When PbSn3Se4 (lead tin selenide) in No. 65 is calculated with r2SCAN+rVV10, the main component V_zz of the EFG tensor at Pb is -0.46 ×10²¹ V/m² and the EFG asymmetry parameter η at the Pb site is 0.58.